Ba3Ge2P4 [C2/c] was studied in r2SCAN+rVV10, where its shear modulus equals 26.5 GPa, its Young's modulus equals 66.6 GPa, its Poisson ratio equals 0.25, its density equals 4.33 g/cm³, its hydrostatic bulk modulus equals 45.0 GPa and its universal anisotropy index equals 0.82.